Simulation summary

r²SCAN+rVV10 run on amorphous InGaZnO4 with 6.9 OH/nm², band of the bend of OH bonded to two Zn (one mode per cell) at the reacting site before the step O-H* + TiCl4 → O-TiCl3* + HCl, 1.2 nm² per periodic cell (remark: not checked against measurements; one small patch, and a learned potential made the glass) finished: integrated IR absorption intensity per cell, polarised along the surface normal = 0.6 km/mol
r²SCAN+rVV10 run on Si(110), with one H on each top Si atom, etch step (*Si)SiF3 + HF(g) + HF(g) → *SiH + HF(g) + SiF4(g) (HF breaking the last Si-Si back bond, with a second HF as the proton's relay; once the site has reacted with 2 HF), 1.25 nm² cell (remark: the relay never takes the proton) finished: ZPE correction to E_a (adsorbed state → TS) = -0.18 eV, transition-state ZPVE relative to that of the separated reactants = -0.04 eV
rev-vdW-DF2 run on the reaction SiH3Cl* → SiH2Cl* + H* on Co/Si-terminated CoSi(100) precovered with 4.3 PF3 per nm², 1.17 nm² cell (remark: this method missed its lab check on clean surfaces' barriers) finished: activation energy of the reverse reaction from the separately adsorbed products = 0.13 eV, E_TS relative to the gas-phase reactant = -0.98 eV, change in transition-state energy from the clean surface, with both energies relative to the gas = 0.25 eV
r²SCAN ΔSCF run on amorphous InZnO_x (In/Zn = 1/2), Zn atom (neighbours O at 1.85, 1.90 and 1.91 Å; nearest metal Zn at 3.03 Å), defect-free, melt-quenched sample 7 (remark: not checked against measurements; a learned potential made the glass) finished: ΔE_B(Zn 2p) with respect to the pristine-film Zn average = 0.40 eV
r²SCAN-D4/SMD//B3LYP-D4 run on the aqueous cleavage of the Si-N bond of SiF3-NHSiH3 (a cluster model of silicon nitride) by water, 2 further explicit waters, in pure water, associative path (remark: this method missed its lab check; ωB97M-V's Si-N barriers are far below those from measured etch rates) finished: activation free energy at 25 °C (largest rise from the reactants or any earlier minimum) = 37.6 kJ mol⁻¹, log10 of the Eyring rate constant per bond (s⁻¹) in pure water at 25 °C = 6.2
optB86b-vdW on r²SCAN geometries run on ditantalum carbide (Ta2C) in P-3m1, Ga diffusion by exchange with a vacancy, on the Ta sublattice, in a pair with one Ta vacancy (remark: not checked against measurements) finished: binding energy of the solute–vacancy pair (positive values mean binding) = 0.75 eV
PBEsol on HSE06 geometries run on monoclinic hafnium dioxide in P21/c, Hf-site Sr adjacent to Hf-site Ta (SrHf–TaHf), charge 0, spin 1/2, about C1 symmetry, nucleus: Ta with 7 O at 1.86 to 2.23 Å, part of the defect, 3.87 Å from the atom with the most spin (remark: transition-metal guests' couplings missed their lab check; the PAW potential made test molecules' isotropic parts too large; the isotropic part lacks core polarization) finished: Fermi contact term of the ¹⁸¹Ta hyperfine coupling = -0.65 MHz
HISS run on O_i point defect near the interface of a-Al2O3 on a-InGa3Zn2O8, d = 3.6 Å from interface 1 into a-Al2O3, first shell: 1 Al / 1 O (charge +1), 4 Al (charge -2) (remark: one site in one model; the same calculation in HSE06 missed its lab check) finished: effective Hubbard correlation energy U of the defect at charge 0 = 1.34 eV, effective Hubbard correlation energy U of the defect at charge -1 = -0.26 eV
DFT-PBEsol run on Sr-Sn co-doped wurtzite GaN with 8.33% Sr and 8.33% Sn on the cation sites, no applied stress, one SQS realization with cell contents Ga40Sr4Sn4N48, uniformly poled (one domain) (remark: not checked against measurements) finished: elastic tensor component C11 = 278 GPa, elastic tensor component C12 = 116 GPa, elastic tensor component C13 = 95 GPa, elastic tensor component C33 = 297 GPa, elastic tensor component C44 = 74 GPa
RPBE on r²SCAN+rVV10 geometries run on Ca single atom + V_Te(top) in free-standing 1H-MoTe2 monolayer (remark: the same calculation in r2SCAN+rVV10 missed its lab check) finished: adsorption energy at the most stable site, relative to the isolated atom (positive = bound) = 2.87 eV, energy at the penetration transition state, referenced to the free atom = 1.06 eV, most favorable site energy, adatom on the perfect sheet as reference = -2.42 eV, energy difference between the penetration transition state and an adatom on the pristine sheet, positive if the transition state is higher = 1.52 eV
optB88-vdW on rev-vdW-DF2 geometries run on bare (110) surface of NiAl, ordered monolayer of the amine C12H27N (R-NH2 → RNH2*, R = dodecyl), coverage 4.33 molecules nm⁻², 1 per surface cell (remark: this kind of calculation missed its lab check; such changes were mostly too negative; noisy by about 0.05 eV) finished: WF shift vs. uncoated substrate = -2.91 eV
hybrid DFT (HSE06) run on monoclinic zirconium oxide in P21/c, Zr-site Y (YZr), charge 0, spin 1/2, about C1 symmetry, nucleus: O with 3 Zr at 2.06 to 2.18 Å, 2.68 Å from the atom with the most spin (remark: a lower, rearranged state exists) finished: ¹⁷O hyperfine coupling (A_xx + A_yy + A_zz)/3 = -9.88 MHz, anisotropic ¹⁷O hyperfine coupling constant b (A∥ = a + 2b) = -10.5 MHz, local spin population from Voronoi analysis = 0.061 electrons, atomic s spin population ρ_s (PAW sphere) = 0.002 electrons, l = 1 component of the spin population in the atom's PAW sphere = 0.055 electrons
PBE0-D3(BJ)//ωB97X-D3(BJ) run on an intermediate of the gas-phase ligand exchange TaH(CH3)2Cl2 + BH3 → TaH2(CH3)Cl2 + BH2CH3, singlet, with both the old and the new bonds (remark: not checked against measurements) finished: H(298 K) − ΣH(free reactants, 298 K) = -168.2 kJ mol⁻¹
transition-state theory on CCSD(T)//PBE0-D3(BJ) run on the gas-phase reaction Rh(Me-amd)(CO)2 + NH3 → Rh(NH2)(CO)2 + HMe-amd, Me-amd: N,N'-dimethylacetamidinato (remark: not checked against measurements; the saddle lies below the separated products; the reactants first form a complex; the barrier from the reactants' complex may be much higher) finished: lg(k′/s⁻¹) at 400 °C and 100 Pa coreactant partial pressure, pseudo-first-order = -1.7
rev-vdW-DF2 run on alpha-cristobalite SiO2 (101) surface carrying 4.9 × 10¹⁴ single silanols/cm², band of the skeletal bend at CH bonded to two C and Hf (mixed with the bend of CH bonded to two C and Hf; skeletal bend at Hf bonded to five C and three O; the higher in wavenumber of 2 such; 2 modes per cell) at the reacting site after the step O-Hf(C5H5)(NMe2)(OH)* + H2O → O-Hf(C5H5)(OH)2* + HNMe2 (earlier: HfCp(NMe2)3 binds at O-H and loses NMe2 as HNMe2, then H2O replaces the grafted group's NMe2 with OH, releasing HNMe2), 1.6 nm² per periodic cell (remark: not checked against measurements; the product may have lower forms) finished: integrated IR absorption intensity per cell, polarised along the surface normal = 0.1 km/mol
DD-PBE0 on HSE06 geometries run on beta-trisilicon tetranitride, Si-site Hf adjacent to Si-site Hf (HfSi–HfSi), charge -1, spin 1/2, about C1 symmetry, nucleus: Hf with 5 N at 1.98 to 2.79 Å, part of the defect and with the most spin, mean of 2 alike finished: local spin population from Voronoi analysis = 0.284 electrons
rev-vdW-DF2 run on Lu on W's site in free-standing monolayer 2H-WSe2 (remark: a further charge may be stable) finished: equilibrium charge state at midgap = -1 e
PBEsol on r²SCAN geometries run on iridium dioxide (IrO2) in P42/mnm, Ir-site Be (BeIr) (remark: not checked against measurements) finished: heat of solution of beryllium (references: bulk Be and bulk Ir) = -2.48 eV
DFT (r2SCAN) run on gallium(III) nitride (GaN), Ga-site Sc adjacent to interstitial F (Sc_Ga–F_i), spin state with total moment 0 μB for defect charge +1 and 1 μB for defect charge 0 (remark: the same atoms are lower as another defect; one charge is never the lowest (negative U); one vibration describes it poorly; one charge would lose its carrier to a band; such values missed their lab check) finished: ħω_eff, charge state q = +1, along the +1/0 configuration coordinate = 24 meV, ħω_eff, charge state q = 0, along the +1/0 configuration coordinate = 34 meV
hybrid DFT (HSE06) run on wurtzite AlN in P63mc, Zr on Al's site next to a vacancy of N, charge +1, spin 1/2, about Cs symmetry, nucleus: Al with 4 N at 1.87 to 1.89 Å, 3.18 Å from the atom with the most spin, mean of 2 alike (remark: the isotropic part lacks core polarization) finished: principal ²⁷Al hyperfine coupling of smallest magnitude = 5.00 MHz, intermediate-magnitude principal value of the ²⁷Al hyperfine tensor = 5.54 MHz, ²⁷Al principal hyperfine constant A_ii (largest in magnitude) = 7.20 MHz
r²SCAN+rVV10 run on isolated Mn adatom on Cu(111) under 3% biaxial compressive strain (remark: this method missed its lab check on metal adatoms) finished: adatom binding energy relative to the free atom (negative = bound) = -2.635 eV
BEEF-vdW on rev-vdW-DF2 geometries run on pristine Ti(0001), ordered monolayer of the amine C18H39N (R-NH2 → RNH2*, R = octadecyl), coverage 4.49 molecules nm⁻², 1 per surface cell (remark: this kind of calculation missed its lab check; r2SCAN+rVV10's magnetism here may be an artefact; such changes were mostly too negative; without spin, though the layer may be magnetic) finished: WF shift vs. uncoated substrate = -2.64 eV
DFT (r2SCAN) run on α-Al2O3 in R-3c, Y on Al's site next to interstitial H, in its lowest form at each charge (remark: not checked against measurements) finished: trace of the relaxation volume tensor for q = +1, E_F at the VBM = 16.2 Å^3, relaxation volume in charge state +1 with the Fermi level at the conduction band minimum = 24.1 Å^3, strain derivative of the defect formation energy, dE_f/dε, for biaxial tension in the (001) plane, q = +1, E_F at the VBM = -397 meV/%, strain sensitivity of the defect formation energy under [100] uniaxial tensile stress, signed minimum over orientations (q = +1, Fermi level at VBM) = -162 meV/%, max. dE_f/dε over orientations (uniaxial stress ∥ [100], tensile ε > 0, q = +1, E_F = E_VBM) = -112 meV/%
PBEsol ΔSCF on r²SCAN+rVV10 geometries run on fluorinated wurtzite ZnO(10-10), with 11.9 F per nm², surface Zn atom (bonded to 3 F and O, and to Cl of the adsorbate; 1.4 Å below the adsorbate-free surface's top heavy atom) beside intact adsorbed HfCl4, coverage 0.75 per nm² (remark: its lab check passed, but had no case like this; the surface is metastable, as it has a lower form; at best metastable, as a reacted form is lower; a bond of the surface opens) finished: E_B(Zn 2p3/2) − E_B(substrate Zn 2p3/2) = 0.38 eV